DFT results

Ru<sub>2</sub>La<sub>2</sub>Ca<sub>3</sub> (C2/m) by DFT-r2SCAN → perceptual lightness L* 76, a* value 1, CIELAB yellow-blue coordinate b* 3, chroma C* 3
TaCsS<sub>3</sub> (Pnma) by r²SCAN+rVV10 → 5p orbital population per Cs atom (occupied states) 6.0, centroid of the occupied Cs 5p PDOS (E<sub>VBM</sub> = 0) -7.24 eV, 5d orbital population per Ta atom (occupied states) 3.6, 3p orbital population per S atom (occupied states) 4.6, centroid of the occupied S 3p PDOS (E<sub>VBM</sub> = 0) -1.96 eV
OsCs<sub>3</sub>N<sub>3</sub> (P6<sub>3</sub>/m) by r²SCAN+rVV10 → hole effective mass in the ab plane 4.1 m_e, effective mass of holes in the c direction 7.2 m_e
Ru<sub>2</sub>Bi<sub>4</sub>O<sub>11</sub> (P-1) by r²SCAN shifted to the HSE06 gap → theoretical absorption onset relative to the band gap 0.09 eV, optical absorption edge at 10 μm⁻¹ (direct transitions only) 1.89 eV, α at 589 nm (direct transitions only) 16 per μm, ideal solar cell efficiency η (thickness L = 0.5 μm, direct absorption) 29.4 %
BiInS (C2/m) by r²SCAN+rVV10 → bulk modulus 20 GPa
Co<sub>2</sub>La<sub>5</sub>Te (I4/mcm) by DFT-r2SCAN → nearest-neighbour La–Co distance 2.77 Å, nearest-neighbour La–Te distance 3.47 Å
CsBiIn<sub>2</sub>I<sub>6</sub> (R3, no. 146) by r²SCAN+rVV10 → theoretical band gap E<sub>g</sub> 1.51 eV
PdNaCsH<sub>2</sub> (I4mm) by DFT-r2SCAN → mean atomic volume 22.5 Å3/atom
Ag9Zn2Sn (P4/mmm) by DFT-r2SCAN → PDOS(E<sub>F</sub>) of silver 4d orbitals per eV per atom of Ag 0.037, PDOS(E<sub>F</sub>) of zinc 3d orbitals per eV per atom of Zn 0.004, PDOS(E<sub>F</sub>) of tin 5s orbitals per eV per atom of Sn 0.060, PDOS(E<sub>F</sub>) of tin 5p orbitals per eV per atom of Sn 0.61
Fr<sub>2</sub>Te<sub>5</sub> (C2/m) by DFT-HSE06 → theoretical lowest direct bandgap 1.27 eV, theoretical electronic band gap E<sub>g</sub> with SOC included 1.02 eV, theoretical E<sub>g</sub>^dir (with SOC) 1.17 eV
InTi<sub>4</sub>C<sub>2</sub>Sb (P-6m2) by DFT-r2SCAN → average Bader volume of Ti 10.0 Å3, average Bader volume of In 26.5 Å3, average Bader volume of C 14.0 Å3, average Bader volume of Sb 25.5 Å3
LiCs<sub>2</sub>AsO<sub>4</sub> (Cmc2<sub>1</sub>) by DFT-r2SCAN → stiffness coefficient c<sub>11</sub> 83.9 GPa, stiffness coefficient c<sub>12</sub> 19.3 GPa, stiffness coefficient c<sub>13</sub> 15.6 GPa, stiffness coefficient c<sub>22</sub> 46.3 GPa, stiffness coefficient c<sub>23</sub> 21.7 GPa, stiffness coefficient c<sub>33</sub> 64.8 GPa